{"formula": "Si4O5N2/Si(001)", "case": "N atom (bonded to 2 Si at 1.61 Å with an angle of 157°; 3.7 Å from the defect's centre; 1.7 Å into the amorphous Si4O5N2 from the interface) at an N vacancy (charge -1; 1.6 Å into the amorphous Si4O5N2 from the interface) in a stack", "xc": "r2SCAN ΔSCF on HSE06 geometries", "remark": "atoms' shifts narrowly missed their lab check; one small model of the interface", "XPS binding-energy shift of N 1s from the same atom's defect-free value [eV]": -3.36}
{"formula": "the reaction SiH4* → SiH3* + H* on Mo(110) precovered with 2.3 (Cp) per nm²", "case": "1.75 nm² cell", "xc": "rev-vdW-DF2", "remark": "this method missed its lab check on clean surfaces' barriers; an adsorbed state may be short-lived; it may split as it lands", "ETS − EIS, with the adsorbed reactant as initial state [eV]": 0.01}
{"formula": "the reaction Ru(CO)4* → Ru(CO)3* + CO* on Ru(0001) precovered with 7.9 CO per nm²", "case": "1.02 nm² cell", "xc": "harmonic transition-state theory on optB88-vdW//rev-vdW-DF2", "remark": "the same calculation in rev-vdW-DF2 missed its lab check on clean surfaces' barriers; only an estimate, as no saddle converged; may be too fast, as any rise to the separated fragments isn't counted", "log10 γ (reaction probability per gas-phase collision with the surface, no blocking by the layer, 300 °C)": 0.0}
{"formula": "TiN(100)-supported Zn_4 cluster (bare support)", "case": "unreacted with the surface", "xc": "r2SCAN+rVV10", "remark": "this method missed its lab check", "energy of the heaped or upright form relative to the flat-lying form [eV]": 0.49}
{"formula": "In-Zn-O in the amorphous phase (In:Zn at. ratio 1:1)", "case": "O atom (bonded to 3 In and 1 Zn; 3.84 Å from the defect) at interstitial H (charge -1; as a hydroxyl; nearest metals Zn at 2.5 Å, Zn at 2.5 Å, In at 2.6 Å, In at 2.9 Å and In at 3.1 Å)", "xc": "r2SCAN", "remark": "not checked against measurements; a learned potential made the glass; it may ionize in a larger cell; metals trap two of the electrons, and in HSE06 such forms are almost never as stable as charge +1; includes a lasting rearrangement of the glass; without the cell's charged background, about 0.2 eV higher per unit of positive charge; with the core hole its sign may differ", "initial-state O 1s core-level shift (CLS) from the mean O binding energy in the defect-free film [eV]": 0.15, "defect-induced initial-state shift in the O 1s binding energy of the same atom [eV]": 0.08}
{"formula": "amorphous multicomponent oxide with In, Ga and Zn cations in a mole ratio of 4:2:3", "case": "Zn atom (neighbours O at 1.89, 1.95, 2.03 and 2.06 Å; nearest metal Zn at 2.67 Å; 4.77 Å from the defect) at an O vacancy holding one H (charge 0; as H on metal; the missing O was bonded to 2 In and 1 Zn; nearest metals Zn at 1.8 Å, In at 1.8 Å, In at 3.3 Å, Ga at 3.5 Å and In at 3.5 Å)", "xc": "HSE06 on r2SCAN geometries", "remark": "a learned potential made the glass; it may ionize in a larger cell; this form is never the stable one in HSE06", "atomic s spin population ρs in the PAW sphere [electrons]": 0.000, "α minus β p-electron population in the atom's PAW sphere [electrons]": 0.002, "l = 2 spin population in the atom's PAW augmentation sphere [electrons]": 0.011}
{"formula": "In-Ga-O in the amorphous phase (In:Ga at. ratio 1:1)", "case": "O atom (bonded to 3 In and 1 Ga; 3.52 Å from the defect) at an O vacancy holding one H (charge +1; as H on metal; the missing O was bonded to 3 In and 1 Ga; nearest metals Ga at 1.9 Å, In at 2.3 Å, In at 2.6 Å, In at 2.7 Å and Ga at 3.6 Å)", "xc": "r2SCAN", "remark": "not checked against measurements; a learned potential made the glass; without the cell's charged background, about 0.2 eV higher per unit of positive charge; with the core hole its sign may differ", "initial-state O 1s core-level shift (CLS) from the mean O binding energy in the defect-free film [eV]": 0.79, "defect-induced initial-state shift in the O 1s binding energy of the same atom [eV]": 0.15}
{"formula": "bare SnO2(110) in the rutile structure", "case": "ordered monolayer of the carboxylic acid C5H10O2 (R-COOH → RCOO* + H*, R = butyl, H* on a surface anion), 2.33 molecules per nm², 1 per cell", "xc": "r2SCAN+rVV10 on rev-vdW-DF2 geometries", "remark": "not checked against measurements; sensitive to the slab's thickness", "SAM formation energy per molecule vs the unfunctionalized surface and gas-phase precursor (negative if exothermic) [eV]": -3.23}
{"formula": "wet-etch acid hydrolysis of the Si-C bond of SiF3-CH2F by H3O⁺ in water (cluster model of a low-κ film as made or after plasma)", "case": "3 further explicit waters, etchant at 1 mol/L, associative path", "xc": "ωB97M-V/C-PCM//B3LYP-D4", "remark": "this method missed its lab check; in ωB97M-V/SMD it lies below a neighboring minimum, so is no barrier from that side; probably too high, as the hydronium must stay beside the bond", "first transition-state free energy with respect to infinitely separated reactants (silicon–oxygen bond formation and hydrogen transfer, 25 °C) [kJ/mol]": 48.1}
{"formula": "β-phase Si3N4 (0001) surface with areal densities of 6.0 NH2/nm² and 6.0 NH/nm²", "case": "band of the twist of NH2 bonded to Hf and Si (the highest in wavenumber of 3 such; one mode per cell) at the reacting site after the step N-H* + HfBr4 → N-HfBr3* + HBr, 1.5 nm² cell", "xc": "PBEsol", "remark": "such values missed their lab check in r2SCAN+rVV10; the product may have lower forms", "harmonic vibrational frequency [1/cm]": 925}
{"formula": "amorphous Ga-Zn oxide (Ga:Zn = 5:1)", "case": "Ga atom (bonded to 5 O at 1.83 to 2.05 Å) (the higher in coupling of 2 such), defect-free, quenched sample 8", "xc": "r2SCAN with semicore states", "remark": "such values missed their lab check; a learned potential made the glass", "quadrupole interaction constant C_Q of the ⁷¹Ga nucleus [MHz]": -16.5}
{"formula": "4H-carborundum", "case": "Mg substituting for Si next to vanadium substituting for Si, 4H polytype, charge +1, Cs symmetry, local vibrational mode: the 2nd highest of 4, mostly of atoms other than the defect's Mg, in a phonon gap", "xc": "r2SCAN", "remark": "its lab check passed, but had no case like this", "harmonic frequency [1/cm]": 665, "harmonic frequency with ²⁶Mg replacing ²⁴Mg at the defect's Mg site [1/cm]": 663}
{"formula": "reactant complex (RC) of the oxidative addition PtCl2(CO)(g) + PH3(g) → PtH(PH2)Cl2(CO)(g)", "case": "singlet", "xc": "PW6B95-D3(BJ)//ωB97X-D3(BJ)", "remark": "not checked against measurements", "H_rel (298 K, separated reactants as zero) [kJ/mol]": -190.5}
{"formula": "vertically stacked bilayer of ZrSSe over SnS2 (ZrSSe ordered Se-Zr-S from below) in AbC BcA stacking", "case": "sites lettered from the bottom, anions in capitals, strained to a common lattice", "xc": "optB86b-vdW", "remark": "not checked against measurements", "calculated electronic band gap [eV]": 0.5}
{"formula": "OH⁻ attack on the Si-Si bond of SiF3-SiH2PH2 in water (cluster model of P-doped silicon)", "case": "3 further explicit waters, etchant at 1 mol/L, associative path", "xc": "DLPNO-CCSD(T)/CBS//B3LYP-D4 plus ωB97M-V/SMD solvation", "remark": "this method missed its lab check; the change with temperature is unreliable", "log10(k_Eyring/s⁻¹) per bond at 80 °C with 1 mol/L etchant": 2.5}
{"formula": "the reaction Rh(MeCp)(chd)* → Rh(chd)* + (MeCp)* on Rh(111) precovered with 5.7 NH per nm²", "case": "1.57 nm² cell, chd: 1,3-cyclohexadiene", "xc": "RPBE//rev-vdW-DF2", "remark": "the barrier may be far too high, as the path may not begin at the reactant's lowest pose; DFT didn't follow the whole path", "ETS relative to the gas-phase reactant [eV]": 2.83}
{"formula": "ZnMe2 adsorbed on bare monoclinic HfO2(-111)", "case": "coverage 0.76 per nm², intact", "xc": "ωB97M-V//r2SCAN+rVV10", "remark": "not checked against measurements", "E_slab+ads − E_slab − E_ads,free [eV]": -1.26}
{"formula": "the fourth transition state in the aqueous cleavage of the Si-O bond of SiF3-OGa(OH)2(H2O) (a cluster model of a silicate of Ga) by F⁻", "case": "3 further explicit waters, etchant at 1 mol/L, associative path; at this point: H transfer", "xc": "B3LYP-D4/C-PCM", "silicon–oxygen separation along the bond to the leaving group [Å]": 1.848, "magnitude of the imaginary vibrational frequency [1/cm]": 260}
{"formula": "tetragonal ZrO2:La,W (P42/nmc, 12.5% La and 6.25% W relative to all cations)", "case": "stress-free, one quasi-random Zr26La4W2O64 cell", "xc": "HSE06", "remark": "not checked against measurements; the tetragonal cell is distorted, and is tetragonal only on average", "smallest pseudocubic lattice constant [Å]": 5.134, "intermediate pseudocubic lattice parameter [Å]": 5.174, "length of the longest pseudocubic cell edge [Å]": 5.346}
{"formula": "a-InGaZnO4 cooled at a rate of 3 × 10¹² K/s", "case": "O atom (bonded to 2 In and 1 Zn; to 2 In and 2 Zn without the defect; 3.69 Å from the defect) at an O vacancy with one H 3.6 Å away (charge -1; as H on metal; the missing O was bonded to 2 In and 1 Zn; the metals nearest to the vacant site are Zn at 1.4 Å, Ga at 1.5 Å, In at 2.4 Å, Zn at 2.9 Å and Zn at 3.5 Å)", "xc": "r2SCAN", "remark": "not checked against measurements; a learned potential made the glass; metals trap two of the electrons, and in HSE06 such forms are almost never as stable as charge +1; without the cell's charged background, about 0.2 eV higher per unit of positive charge; with the core hole its sign may differ", "initial-state O 1s core-level shift (CLS) from the mean O binding energy in the defect-free film [eV]": -0.65, "defect-induced initial-state shift in the O 1s binding energy of the same atom [eV]": -0.56}
{"formula": "amorphous In-Ga-Zn oxide (In:Ga:Zn = 3:2:1)", "case": "In atom (bonded to 5 O; 3.74 Å from the defect) at an O vacancy holding one H (charge +1; as H on metal; the missing O was bonded to 3 In and 1 Ga; nearest metals In at 2.1 Å, In at 2.3 Å, In at 2.3 Å, Ga at 2.4 Å and Ga at 3.7 Å)", "xc": "r2SCAN", "remark": "such values missed their lab check, which had only other elements; a learned potential made the glass", "¹¹⁵In C_Q [MHz]": 224, "quadrupolar asymmetry parameter ηQ": 0.75}
{"formula": "hydroxylated wurtzite ZnO(0001) (5.6 bridging OH/nm²)", "case": "surface Zn atom (bonded to 4 O; 1.3 Å below the adsorbate-free surface's top heavy atom) beside intact adsorbed HCOOH, coverage 0.92 per nm²", "xc": "r2SCAN ΔSCF on r2SCAN+rVV10 geometries", "remark": "the slab has an unscreened polarization field; the slab's own field lowers the top's lines by roughly 0.2 eV against the substrate's; at best metastable, as a reacted form is lower; a bond of the surface opens", "XPS chemical shift of Zn 2p3/2 from the substrate component [eV]": 0.71, "Zn 2p3/2 XPS shift due to initial-state effects, measured from the substrate's own peak [eV]": 0.49}
{"formula": "α-cristobalite SiO2(101) with 4.9 single silanols per nm²", "case": "loss peak (mostly the O-H stretch of weakly hydrogen-bonded OH bonded to Si) in the infrared difference spectrum (after less before, reacting groups only, field normal to the surface, 20 cm-1 line width) of the step O-SiH3* + H2O → O-SiH2(OH)* + H2 (earlier: SiH3(NiPr2) binds at O-H and loses NiPr2 as HNiPr2), 1.6 nm² cell", "xc": "r2SCAN+rVV10", "remark": "such values missed their lab check in r2SCAN+rVV10; the product may have lower forms", "harmonic vibrational frequency [1/cm]": 3764}
{"formula": "t-ZrO2:Sr (P42/nmc) with 6.25% Sr on the cation sublattice and 3.12% charge-compensating V_O on the O sublattice", "case": "clamped to the polar phase's (111) plane at 0% biaxial strain, in its own lowest orientation, one quasi-random Zr30Sr2O62 cell", "xc": "r2SCAN", "remark": "the same calculation in r2SCAN+rVV10 missed its lab check", "relative energy with respect to the ferroelectric Pca2_1 film [meV per formula unit]": -4.0}
{"formula": "free-standing (211) slab of antipolar orthorhombic (Pbca) ZrO2 with 5 cation layers", "case": "indexed on a 10.1 × 5.3 × 5.1 Å cell, at +1.5% biaxial strain, bare", "xc": "r2SCAN+rVV10", "remark": "not checked against measurements; it may have no barrier to the lower form; only metastable", "diagonal component of the surface stress tensor along the 7.43 Å cell edge (tension positive) [N/m]": 3.14, "surface stress component perpendicular to the 7.43 Å axis (positive in tension) [N/m]": 3.40, "magnitude of the surface stress fxy (x along the 7.43 Å cell edge) [N/m]": 0.03}
{"formula": "Hf on W's site in amorphous W64B20N16", "case": "mean over sites", "xc": "r2SCAN", "remark": "not checked against measurements; a learned potential made the glass; some hops end in hardly any well; some hops differ from the host atom's; only 2 sites gave a value; sites were chosen for an easy hop of the host's atom", "excess activation energy of vacancy-mediated hopping over W's own (hop barrier difference less vacancy binding) [eV]": -0.84}
{"formula": "In-Zn-O in the amorphous phase (In:Zn at. ratio 2:1)", "case": "In atom (bonded to 6 O; 2.68 Å from the defect) at an O vacancy holding two H (charge +2; as one H on metal and a hydroxyl; the missing O was bonded to 4 In; nearest metals In at 1.9 Å, In at 2.4 Å, In at 2.5 Å, In at 2.9 Å and Zn at 3.5 Å)", "xc": "r2SCAN", "remark": "not checked against measurements; a learned potential made the glass; without the cell's charged background, about 0.2 eV higher per unit of positive charge; with the core hole its sign may differ", "initial-state In 1s core-level shift (CLS) from the mean In binding energy in the defect-free film [eV]": -0.10, "defect-induced initial-state shift in the In 1s binding energy of the same atom [eV]": 0.17}
{"formula": "cubic elemental silicon", "sg": "Fd-3m, #227", "case": "Ge on an interstitial site at the 90° Lomer dislocation, Burgers vector 1/2⟨110⟩, line along ⟨110⟩, glide plane (001), core structure: 5/7 ring, one defect per 15.4 Å of line", "xc": "HSE06 on r2SCAN geometries", "remark": "the same calculation in r2SCAN missed its lab check; the crystal between the cell's cores is strongly sheared", "segregation energy from the bulk (charge state +2) to the dislocation core (charge state 0), Fermi level at mid-gap, sign chosen so that positive means attraction [eV]": 2.39, "binding energy to the dislocation in charge state 0 (positive = attractive) [eV]": 2.49, "binding energy to the dislocation in charge state -1 (positive = attractive) [eV]": 2.91}
{"formula": "rocksalt (RS) Al0.67Sc0.33N supercell with substitutional doping of 4.17 Hf per 100 cations and 4.17 C per 100 anions", "case": "stress-free, one quasi-random Al30Sc16Hf2C2N46 cell", "xc": "r2SCAN+rVV10", "effective coordination of N atoms": 5.8, "mean interatomic distance from N to its bonded neighbors [Å]": 2.111, "effective coordination of C atoms": 5.9, "mean interatomic distance from C to its bonded neighbors [Å]": 2.116}
{"formula": "H/ML-MoS2 at 5.7 H per nm²", "case": "1.40 nm² cell", "xc": "r2SCAN+rVV10", "remark": "a rebuilt layer, which a real surface needn't reach; its electronic state is in doubt", "pre-modification mean Bader charge, lifted surface S bonded to 1 added H [e]": -0.66, "⟨q_Bader⟩ after modification, lifted surface S bonded to 1 added H [e]": 0.03}
{"formula": "O-doped cubic BN (F-43m) with 3.12% of the N sites substituted (2.7×10²¹ cm⁻³)", "case": "periodic array of neutral dopants, at the undoped r2SCAN lattice, no spin-orbit coupling", "xc": "LAK on r2SCAN geometries", "remark": "the same calculation in HSE06 missed its lab check", "calculated electron-induced band gap change in the pristine host (jellium model, equal carrier density) [eV]": -0.047, "Drude effective mass of the pure host with as many conduction electrons on a homogeneous positive background [mₑ]": 0.448, "unscreened ωp of the jellium-compensated pristine host at equal electron concentration [eV]": 2.86}
{"formula": "RuSi", "sg": "Pm-3m", "case": "dissolved Sb, rich limits set by the pure elements or spontaneous vacancies, ignoring other compounds", "xc": "RPBE on r2SCAN geometries", "remark": "not checked against measurements", "equilibrium activation energy for diffusion by the interstitial mechanism, relative to its most stable site (Ru-rich limit) [eV]": 8.39, "equilibrium activation energy for diffusion by the interstitial mechanism, relative to its most stable site (Si-rich limit) [eV]": 7.92}